Computed values

Task: estimate the N12 result for ZnCdHg2SeS2Te (Pm).
Answer: shear sound speed (polycrystalline) 1.612 km s⁻¹ and elastic Debye temperature θ<sub>D</sub> 180.1 K

Q: What does PBEsol give for rhombohedral LaIn<sub>4</sub>AgS<sub>8</sub> (R3m)?
A: The shear sound speed (polycrystalline) is 1.718 km s⁻¹ and the elastic Debye temperature θ<sub>D</sub> is 201.2 K.

Q: What does PET-MAD-S 1.6 (machine-learned potential) give for orthorhombic Ca<sub>4</sub>Ag<sub>3</sub>AuP<sub>4</sub> (Imm2)?
A: The shear sound speed (polycrystalline) is 2.623 km s⁻¹ and the elastic Debye temperature θ<sub>D</sub> is 315.6 K.

Q: What does PBEsol give for orthorhombic IrAuIn<sub>2</sub> (Pmmm)?
A: The shear sound speed (polycrystalline) is 1.093 km s⁻¹ and the elastic Debye temperature θ<sub>D</sub> is 141.5 K.